PBE run on ZnCdS₂ in P3m1, P3m1 configuration, 12% heteroatomic pairs finished: energy per atom referenced to the P3m1-ordered phase with 25% unlike pairs = -0.124 meV atom⁻¹
PBEsol run on ScInN₂ in P3m1, P3m1 configuration, 50% heteroatomic pairs (remark: doubtful: it includes the strain energy of another functional's geometry) finished: energy per atom referenced to the P3m1-ordered phase with 25% unlike pairs = 17.20 meV atom⁻¹